Simulation summary

compound; space group; functional; density [g/cm³]; energy above competing phases [meV/atom]; cohesive energy [eV/atom]
YAu3S3; Pbcm; r2SCAN+rVV10; 7.72; 48; 4.43